zinc-blende InP [F-43m], N on P's site next to interstitial H, charge +1, atom: In with 1 N at 2.25 Å and 3 P at 2.54 to 2.58 Å, 2.3 Å from the defect
functional: r²SCAN
ground-state Bader charge of In: 0.97 e
Δq_Bader(In) relative to the pristine bulk: 0.15 e